r²SCAN run on In-Ga-O in the amorphous phase (In:Ga at. ratio 1:5), Ga atom (bonded to 4 O; 3.30 Å from the defect) at an O vacancy (charge +2; the missing O was bonded to 1 In and 2 Ga; nearest metals Ga at 1.9 Å, In at 2.2 Å, Ga at 2.3 Å, Ga at 3.2 Å and Ga at 3.3 Å) (remark: not checked against measurements; a learned potential made the glass; without the cell's charged background, about 0.2 eV higher per unit of positive charge; with the core hole its sign may differ) finished: initial-state Ga 1s binding-energy shift (relative to its element's mean in the defect-free film) = -0.19 eV, initial-state Ga 1s binding-energy shift (relative to the same atom without the defect) = -0.08 eV
r²SCAN run on Ga-Zn-O in the amorphous phase (Ga:Zn at. ratio 5:1), Ga atom (bonded to 4 O; 2.85 Å from the defect) at an O vacancy (charge +2; the missing O was bonded to 2 Ga and 1 Zn; nearest metals Zn at 2.1 Å, Ga at 2.4 Å, Ga at 2.6 Å, Ga at 2.9 Å and Ga at 3.2 Å) (remark: not checked against measurements; a learned potential made the glass; without the cell's charged background, about 0.2 eV higher per unit of positive charge; with the core hole its sign may differ) finished: initial-state Ga 1s binding-energy shift (relative to its element's mean in the defect-free film) = -0.01 eV, initial-state Ga 1s binding-energy shift (relative to the same atom without the defect) = 0.12 eV
r²SCAN run on Ga2O3 (amorphous), Ga atom (bonded to 5 O; 4.00 Å from the defect) at an O vacancy holding one H (charge -1; as H on metal; the missing O was bonded to 3 Ga; nearest metals Ga at 1.4 Å, Ga at 1.7 Å, Ga at 2.1 Å, Ga at 3.1 Å and Ga at 3.5 Å) (remark: not checked against measurements; a learned potential made the glass; metals trap two of the electrons; without the cell's charged background, about 0.2 eV higher per unit of positive charge; with the core hole its sign may differ) finished: initial-state Ga 1s binding-energy shift (relative to its element's mean in the defect-free film) = -0.20 eV, initial-state Ga 1s binding-energy shift (relative to the same atom without the defect) = 0.00 eV
r²SCAN run on Ga-Zn-O in the amorphous phase (Ga:Zn at. ratio 2:1), Ga atom (neighbours O at 1.90, 1.92, 1.93, 1.97 and 2.00 Å; nearest metal Zn at 2.96 Å; 3.78 Å from the defect) at an O vacancy (charge +2; the missing O was bonded to 2 Ga and 1 Zn; nearest metals Zn at 1.7 Å, Ga at 2.2 Å, Ga at 2.6 Å, Ga at 3.1 Å and Zn at 3.1 Å) (remark: not checked against measurements; a learned potential made the glass; includes a lasting rearrangement of the glass; without the cell's charged background, about 0.2 eV higher per unit of positive charge; with the core hole its sign may differ) finished: initial-state Ga 1s binding-energy shift (relative to its element's mean in the defect-free film) = -0.12 eV, initial-state Ga 1s binding-energy shift (relative to the same atom without the defect) = -0.46 eV
r²SCAN run on Ga-Zn-O in the amorphous phase (Ga:Zn at. ratio 1:1), Ga atom (bonded to 5 O; to 4 O without the defect; 3.22 Å from the defect) at interstitial H (charge -1; as a hydroxyl; nearest metals Ga at 2.4 Å, Ga at 2.6 Å, Zn at 2.7 Å, Ga at 2.8 Å and Ga at 2.8 Å) (remark: not checked against measurements; a learned potential made the glass; metals trap two of the electrons; without the cell's charged background, about 0.2 eV higher per unit of positive charge; with the core hole its sign may differ) finished: initial-state Ga 1s binding-energy shift (relative to its element's mean in the defect-free film) = 0.14 eV, initial-state Ga 1s binding-energy shift (relative to the same atom without the defect) = -0.10 eV
r²SCAN run on In-Ga-O in the amorphous phase (In:Ga at. ratio 1:2), Ga atom (bonded to 4 O; 3.96 Å from the defect) at interstitial H (charge +1; as a hydroxyl; nearest metals Ga at 2.4 Å, In at 2.6 Å, In at 2.7 Å, In at 3.0 Å and Ga at 3.1 Å) (remark: not checked against measurements; a learned potential made the glass; without the cell's charged background, about 0.2 eV higher per unit of positive charge; with the core hole its sign may differ) finished: initial-state Ga 1s binding-energy shift (relative to its element's mean in the defect-free film) = -0.03 eV, initial-state Ga 1s binding-energy shift (relative to the same atom without the defect) = 0.13 eV
r²SCAN run on a-InGaZnO (In:Ga:Zn = 3:2:1), Ga atom (bonded to 5 O; 3.26 Å from the defect) at interstitial H (charge -1; as a hydroxyl; nearest metals Ga at 2.5 Å, Ga at 2.6 Å, Ga at 2.6 Å, In at 2.8 Å and In at 2.8 Å) (remark: not checked against measurements; a learned potential made the glass; it may ionize in a larger cell; metals trap two of the electrons, and in HSE06 such forms are almost never as stable as charge +1; includes a lasting rearrangement of the glass; without the cell's charged background, about 0.2 eV higher per unit of positive charge; with the core hole its sign may differ) finished: initial-state Ga 1s binding-energy shift (relative to its element's mean in the defect-free film) = 0.24 eV, initial-state Ga 1s binding-energy shift (relative to the same atom without the defect) = 0.22 eV